Formula, Symmetry, Case, Method, Remark, Result
low-density non-crystalline InGaZnO4 (mass density 5.24 g/cm³), -, O atom (of those within 4 Å) whose 1s level changes most at an O vacancy (charge +2), r2SCAN ΔSCF, "not checked against measurements; a learned potential made the glass; without the cell's charged background, about 0.2 eV higher per unit of positive charge; some sites aren't minima in HSE06; most sites include a lasting rearrangement of the glass", "average O 1s chemical shift from the mean oxygen binding energy in the defect-free film (32 sites) 0.36 eV; O 1s chemical shift with respect to the average O 1s binding energy in the defect-free film, lowest of 32 sites -1.04 eV; O 1s binding energy minus its mean over O atoms in the defect-free film, highest of 32 sites 1.34 eV; chemical shift of the O 1s binding energy with respect to its average in the defect-free film, averaged over the 3 O atoms bound to 1 Ga and 2 Zn 0.41 eV; O 1s BE shift vs. the defect-free film's O mean (average of the 3 sites with 2 In, 1 Ga, and 1 Zn nearest neighbors) 0.41 eV; chemical shift of the O 1s binding energy with respect to its average in the defect-free film, averaged over the 3 O atoms bound to 2 In and 1 Zn -0.36 eV"
amorphous SiO2 with 4.1 OH per nm², -, "O atom (in CO2; bonded to C, and to Si of the surface; accepting an H bond from O) of reacted CO2 (inserted into a surface Si-O bond), coverage 0.69 per nm²", r2SCAN ΔSCF on r2SCAN+rVV10 geometries, "not checked against measurements; one small patch, and a learned potential made the glass; the surface is metastable, as it has a lower form; other products may be lower", "ΔBE(O 1s) vs. O bonded to C in CO2(g) -1.91 eV; O 1s CLS in the initial-state approximation, relative to O bonded to C in isolated CO2 molecules -0.07 eV; final-state term of ΔBE(O 1s) vs. gas-phase CO2 (reference O bonded to C) -1.84 eV"
hafnium zirconate, No. 7, "vacancy-H pair (V_Zr–H_i), polar orthorhombic phase, Hf and Zr in alternate (001) planes, charge -1, atom: O with 1 H at 0.98 Å and 2 Hf at 2.09 to 2.15 Å, 1.0 Å from the defect", HSE06 ΔSCF on r2SCAN geometries, such values missed their lab check, O 1s BE shift referenced to the same crystallographic site in the pristine host 1.33 eV; O 1s XPS chemical shift vs. the mean of all oxygen sites in the defect-free crystal 1.09 eV
amorphous In-Ga-Zn-O (In:Ga:Zn = 1:3:2), -, hydroxyl's O at an O vacancy holding two H (charge +2), LAK ΔSCF on r2SCAN geometries, "a learned potential made the glass; without the cell's charged background, about 0.2 eV higher per unit of positive charge; some sites include a lasting rearrangement of the glass", "average O 1s chemical shift from the mean oxygen binding energy in the defect-free film (6 sites) 1.79 eV; O 1s chemical shift with respect to the average O 1s binding energy in the defect-free film, lowest of 6 sites 1.17 eV; O 1s binding energy minus its mean over O atoms in the defect-free film, highest of 6 sites 2.46 eV"
amorphous In-Ga-Zn oxide (In:Ga:Zn = 1:1:2), -, "O atom (neighbours Ga at 1.85 Å (which has 4 O), Zn at 1.96 Å (4 O), Zn at 2.06 Å (4 O), In at 2.27 Å (6 O); 2.86 Å from the defect) at an O vacancy (charge +2; the missing O was bonded to 1 In, 1 Ga and 2 Zn; nearest metals Zn at 2.4 Å, In at 2.4 Å, Zn at 2.6 Å, Ga at 2.8 Å and Ga at 3.6 Å)", HSE06 ΔSCF on r2SCAN geometries, "not checked against measurements; a learned potential made the glass; includes a lasting rearrangement of the glass; without the cell's charged background, about 0.2 eV higher per unit of positive charge", ΔBE(O 1s) relative to the O mean in the defect-free film 0.60 eV
amorphous In-Ga-Zn-O (In:Ga:Zn = 2:2:1), -, "O atom (neighbours Ga at 1.84 Å (which has 4 O), Ga at 1.87 Å (4 O), Ga at 1.88 Å (4 O); 2.75 Å from the defect) at interstitial H (charge -1; as H on metal; nearest metals Ga at 1.8 Å, Zn at 1.9 Å, In at 2.0 Å, Ga at 3.3 Å and Zn at 3.7 Å)", r2SCAN ΔSCF, "not checked against measurements; a learned potential made the glass; usually not the lowest form at this charge; without the cell's charged background, about 0.2 eV higher per unit of positive charge", ΔBE(O 1s) relative to the O mean in the defect-free film 0.81 eV
amorphous In-Ga-Zn oxide (In:Ga:Zn = 1:4:1), -, "O atom (of a hydroxyl; neighbours Ga at 1.87 Å (which has 4 O), Ga at 2.11 Å (6 O), Ga at 2.22 Å (5 O); H at 1.008 Å; 1.01 Å from the defect) at an O vacancy holding two H (charge +2; as one H on metal and a hydroxyl; the missing O was bonded to 1 In and 2 Ga; nearest metals Ga at 1.6 Å, Ga at 2.0 Å, In at 2.6 Å, Ga at 3.2 Å and Ga at 3.3 Å)", LAK ΔSCF on r2SCAN geometries, "a learned potential made the glass; without the cell's charged background, about 0.2 eV higher per unit of positive charge", ΔBE(O 1s) relative to the O mean in the defect-free film 1.34 eV
nitrided Si(110)/SiO2 stack, -, "O atom (bonded to 2 Si at 1.61 to 1.68 Å with an angle of 148°; 3.4 Å from the defect's centre; 0.5 Å into the amorphous SiO2 from the interface) at a Si dangling bond (backed by three Si, a centre of the Pb family) (charge -1; 0.6 Å into the Si from the interface) in a stack", HSE06 ΔSCF, atoms' shifts narrowly missed their lab check; one small model of the interface, EB − ⟨EB⟩ for O 1s (average taken inside the amorphous SiO2 without the defect) -1.25 eV
amorphous In-Ga-Zn oxide (In:Ga:Zn = 2:3:1), -, "O atom (neighbours Ga at 1.83 Å (which has 4 O), Zn at 1.95 Å (4 O), Zn at 1.98 Å (4 O); 2.85 Å from the defect) at an O vacancy holding one H (charge -1; as H on metal; the missing O was bonded to 1 In, 2 Ga and 1 Zn; nearest metals Zn at 1.5 Å, Ga at 1.8 Å, Ga at 2.1 Å, Zn at 2.6 Å and In at 3.6 Å)", LAK ΔSCF on r2SCAN geometries, "not checked against measurements; a learned potential made the glass; metals trap two of the electrons, and in HSE06 such forms are almost never as stable as charge +1; without the cell's charged background, about 0.2 eV higher per unit of positive charge", ΔBE(O 1s) relative to the O mean in the defect-free film -0.42 eV
amorphous Al2O3 with an orthorhombic HfO2(100) overlayer, -, O atom (bonded to 2 Al at 1.67 to 1.68 Å with an angle of 159°; 2.4 Å into the amorphous Al2O3 from the interface) in a stack, r2SCAN ΔSCF on HSE06 geometries, atoms' shifts narrowly missed their lab check; one small model of the interface; the band offset between the layers probably has the wrong sign, O 1s BE shift (vs. mean line inside orthorhombic HfO2) -0.36 eV
HfO2/SiO2/Si0.75Ge0.25(001) (channel strained to Si), -, O atom (bonded to 1 Si at 1.61 Å and 1 Sb at 1.96 Å with an angle of 151°; bonded to the added Sb; 0.1 Å into the amorphous SiO2 from the Si0.75Ge0.25/SiO2 interface at the channel's lower face) at a Si dangling bond (backed by two Ge and one O) with Sb in place of the Si (charge 0; at the Si0.75Ge0.25/SiO2 interface at the channel's lower face) in a stack, r2SCAN ΔSCF on HSE06 geometries, atoms' shifts narrowly missed their lab check; one small model of the interface; the alloy is an ordered stand-in, O 1s CLS vs. the average BE in the interior of the defect-free a-SiO2 layer atop the channel -2.03 eV
amorphous In-Ga-Zn-O (In:Ga:Zn = 3:1:1), -, "O atom (of a hydroxyl; neighbours In at 2.16 Å (which has 5 O), In at 2.27 Å (6 O); H at 0.980 Å; 0.98 Å from the defect) at interstitial H (charge -1; as a hydroxyl; nearest metals In at 2.7 Å, In at 2.7 Å, In at 2.9 Å, In at 3.0 Å and Ga at 3.0 Å)", HSE06 ΔSCF on r2SCAN geometries, "a learned potential made the glass; metals trap two of the electrons, and in HSE06 such forms are almost never as stable as charge +1; without the cell's charged background, about 0.2 eV higher per unit of positive charge", ΔBE(O 1s) relative to the O mean in the defect-free film 1.19 eV